[r²SCAN on HSE06 geometries] gallium nitride (GaN), F_N–V_Ga pair, charge +2, spin 3/2, about Cs symmetry, nucleus: N with 3 Ga at 1.93 to 1.94 Å, with the most spin, mean of 3 alike (remark: a state with opposed spins is lower; the ground state is unsure): ¹⁴N nuclear quadrupole coupling constant = 4.25 MHz, integrated spin magnetization in the atom's Voronoi volume = 0.850 electrons
[r²SCAN on HSE06 geometries] β-silicon nitride, Au_Si defect, charge 0, spin 1/2, about C1 symmetry, nucleus: N with 2 Si at 1.68 to 1.70 Å and 1 Au at 1.95 Å, 3.27 Å from the atom with the most spin (remark: the ground state is unsure): ¹⁴N nuclear quadrupole coupling constant = 2.87 MHz, integrated spin magnetization in the atom's Voronoi volume = 0.084 electrons
[HSE06 hybrid DFT] h-boron nitride, V_B–H_i pair, at the measured lattice, charge 0, spin 1, about C2v symmetry, nucleus: N with 3 B at 1.44 to 1.45 Å, 2.36 Å from the atom with the most spin, mean of 2 alike, the higher in isotropic coupling's size of 2 such (remark: the sign means little, as η is near 1): ¹⁴N nuclear quadrupole coupling constant = 0.39 MHz, asymmetry of the EFG tensor = 0.95
[DD-PBE0 on HSE06 geometries] aluminum nitride (AlN), Al_N defect, charge -1, spin 1/2, about Cs symmetry, nucleus: N with 4 Al at 1.86 to 1.91 Å, 3.15 Å from the atom with the most spin, mean of 2 alike (remark: the sign means little, as η is near 1): ¹⁴N nuclear quadrupole coupling constant = 0.41 MHz
[r²SCAN on HSE06 geometries] disilicon dinitride oxide (Si2N2O) (space group Cmc2_1), O_N–H_i pair, charge -1, spin 1/2, about C1 symmetry, nucleus: N with 3 Si at 1.72 to 1.81 Å, 3.58 Å from the atom with the most spin (remark: this charge is never the stable one): ¹⁴N nuclear quadrupole coupling constant = -2.36 MHz, integrated spin magnetization in the atom's Voronoi volume = 0.029 electrons
[r²SCAN on HSE06 geometries] m-hafnium oxide, Al_Hf–N_O pair, charge -1, spin 1/2, on the O site with 3 Hf at a mean 2.08 Å, about C1 symmetry, nucleus: N with 1 Al at 1.99 Å and 2 Hf at 2.17 to 2.20 Å, part of the defect and with the most spin (remark: this charge is never the stable one): ¹⁴N nuclear quadrupole coupling constant = 6.09 MHz, integrated spin magnetization in the atom's Voronoi volume = 0.865 electrons